cubic Hf3 O8 Ti1 (No. 215), point defect V_O^{×} (4-fold site), 24-atom supercell / PBE / computed widest DOS gap near the Fermi level E_F: 2.450 eV / computed occupied-unoccupied gap: 0.768 eV
tetragonal In1 N5 Sc4 (No. 87) / r2SCAN / computed widest DOS gap near the Fermi level E_F: 1.315 eV / computed occupied-unoccupied gap: 1.315 eV
Al5 Ga3 Se4 Te4, two-dimensional crystal / HSE06@PBE / computed widest DOS gap near the Fermi level E_F: 1.913 eV / computed occupied-unoccupied gap: 1.913 eV
zinc-blende CdTe, point defect Ga_Cd, substituted fraction x = 1/16 / PBEsol / computed widest DOS gap near the Fermi level E_F: 0.464 eV / computed occupied-unoccupied gap: 0.000 eV; vs expt.: undoped CdTe (F-43m): band gap = 1.5 eV (bulk)
monoclinic O8 Sc1 Ta2 Y1 (No. 3), point defect V_O^{×} (next to 2 Ta and 1 Y), 24-atom supercell / PBE0 / computed widest DOS gap near the Fermi level E_F: 3.084 eV / computed occupied-unoccupied gap: 2.932 eV
zinc-blende BP (F-43m) / HSE06 / computed widest DOS gap near the Fermi level E_F: 2.044 eV / computed occupied-unoccupied gap: 2.044 eV; vs expt.: band gap = 2.0 eV (298 K)
orthorhombic In1 N7 Sc6 (No. 71), point defect V_Sc^{×} (site 1 of 3), 28-atom supercell / revPBE (remark: doubtful: the moment doesn't fit the electron count, so bands are partly filled on this k-mesh) / computed widest DOS gap near the Fermi level E_F: 0.996 eV / computed occupied-unoccupied gap: 0.000 eV
beta-Ge3N4 (No. 176), point defect C_N (site 2 of 2), substituted fraction x = 1/16 / HSE06@PBE (remark: doubtful) / computed widest DOS gap near the Fermi level E_F: 1.794 eV
triclinic Mg3 S6 Se1 Zn4 (No. 1), point defect V_Mg^{×} (site 2 of 3), 28-atom supercell / PBEsol (remark: doubtful: the moment doesn't fit the electron count, so bands are partly filled on this k-mesh) / computed widest DOS gap near the Fermi level E_F: 2.237 eV / computed occupied-unoccupied gap: 0.000 eV
orthorhombic Li1 Ni1 O4 V1 (No. 63) / PBE / computed widest DOS gap near the Fermi level E_F: 0.954 eV / computed occupied-unoccupied gap: 0.954 eV
hexagonal GaS, point defect V_Ga^{×}, 32-atom supercell / r2SCANh / computed widest DOS gap near the Fermi level E_F: 1.158 eV / computed occupied-unoccupied gap: 0.269 eV / net spin magnetic moment per cell: 1 Bohr magnetons / largest on-site spin moment: 0.108 Bohr magnetons; vs expt.: undoped GaS (P63/mmc): band gap = 2.5 eV
trigonal As2 Ca1 Zn2 (No. 164) / HSE06@PBE / computed widest DOS gap near the Fermi level E_F: 1.184 eV / computed occupied-unoccupied gap: 1.184 eV